crystal & system & functional & remark & cobalt 2p3/2 electron binding energy below the Fermi level after calibration against a single experimental peak [eV] \\
\hline
bare CoSi2(111), ending in a Si-Co-Si trilayer & surface Co atom (bonded to 7 Si, and to Zr of the adsorbate; 0.6 Å below the adsorbate-free surface's top heavy atom; one of 3 alike) beside intact adsorbed Zr(NEtMe)4, coverage 0.91 per nm² & r2SCAN ΔSCF on r2SCAN+rVV10 geometries & its lab check passed, but had no case like this; its calibration, in a metal, may not carry over & 778.38 \\
bare Co(0001) & surface Co atom (bonded to 9 Co, and to C and O of the adsorbate; level with the adsorbate-free surface's top heavy atom; one of 3 alike) beside intact adsorbed Mo(CO)6, coverage 1.19 per nm² & r2SCAN ΔSCF on r2SCAN+rVV10 geometries & its lab check passed, but had no case like this; its calibration, in a metal, may not carry over; at best metastable, as a reacted form is lower; about the mean of a spin-split line & 778.38 \\